1. CoPS in No. 14, (100) surface plane, 10.7 Å slab: hybrid DFT (HSE06) electron affinity 4.31 eV
2. CsZnInP2 in No. 12, (010) surface plane, 4.2 Å slab: HISS electron affinity 2.16 eV
3. HgZn2S2Se in No. 160, (11-20) surface plane, 9.8 Å slab: DFT (r2SCAN) electron affinity 4.14 eV
4. ordered Cd0.2Zn0.8S in No. 44, (010) surface plane, 9.6 Å slab: DFT (PBEsol) electron affinity 3.86 eV
5. CsCl2 in No. 12, (010) surface plane, 7.1 Å slab: HSE03 electron affinity 3.65 eV
6. Rb4Au2O in No. 12, (010) surface plane, 10.8 Å slab: vdW-DF-cx electron affinity 1.71 eV
7. Zn3Se2Te in No. 9, (010) surface plane, 12.3 Å slab: DFT (LDA) electron affinity 4.08 eV
8. AgHS in No. 40, (110) surface plane, 8.6 Å slab: DFT (LDA) electron affinity 3.80 eV
9. Rb3OI in No. 194, (11-20) surface plane, 15.4 Å slab: MS-PBEl electron affinity 0.85 eV
10. Na3Ca2TaO6 in No. 70, (001) surface plane, 14.6 Å slab: r²SCAN+rVV10 electron affinity 0.83 eV
11. CaHgBr2 in No. 166, (11-20) surface plane, 10.4 Å slab: DFT (r2SCAN) electron affinity 2.15 eV
12. SrAg2S2 in No. 164, (0001) surface plane, 20.7 Å slab: DFT (LDA) electron affinity 4.44 eV
13. In6P5As in C2, (100) surface, 6.3 Å film: HISS electron affinity 4.42 eV
14. BeCd3Te4 in No. 121, (100) surface plane, 6.3 Å slab: hybrid DFT (HSE06) electron affinity 4.41 eV
15. gamma-TeO2, (100) surface plane, 6.4 Å slab: DFT (PBEsol) electron affinity 3.87 eV
16. CsInBr3 in P-1, (010) surface, 22.5 Å film: DFT (PBEsol) electron affinity 3.11 eV
17. KInTe2 in No. 140, (100) surface plane, 17.1 Å slab: HISS+SOC electron affinity 3.82 eV
18. ordered Mg0.25Zn0.75S in No. 8, (010) surface plane, 5.8 Å slab: DFT (PBEsol) electron affinity 3.33 eV
19. Al2O3 in No. 15, (010) surface plane, 5.7 Å slab: DFT (PBEsol) electron affinity 3.70 eV [experimental value: Al2O3 (amorphous): electron affinity = 3 eV]
20. CrSnO4 in I-4m2, (100) surface, 5.7 Å film: DFT (r2SCAN) electron affinity 5.43 eV
21. Ac2SiBr2 in No. 164, 2D form, 1-layer-thick film: r²SCAN+D3(BJ) electron affinity 4.02 eV
22. Pd3V2S8 in No. 164, 2D form, layer count 3: HSE06+D3 electron affinity 5.11 eV
23. orthorhombic CuGeO3 in No. 51, 2D form, 1-layer-thick film: LDA+U (remark: not the ground state) electron affinity 6.19 eV
24. Ga6Te4SeS, S_Te (q = 0) defect (site 4 of 4) in a sheet, 60-atom supercell: hybrid DFT (HSE06) (remark: doubtful) electron affinity 3.53 eV